Task: estimate the TASK result for Mo on Al's site near the interface of amorphous Al2O3 on monolayer MoS2 (2.0 Å into the amorphous Al2O3 from interface 1, at a site bonded to 4 O) (remark: one site in one model; shallow levels aren't counted; includes a wider rearrangement of the stack; the defect moves or rebonds away from this site).
Answer: energetically favored charge state with E$_{F}$ at the top of the valence band of monolayer MoS$_{2}$ 3 e and energetically favored charge state for a Fermi energy at the bottom of the conduction band of single-layer MoS$_{2}$ 2 e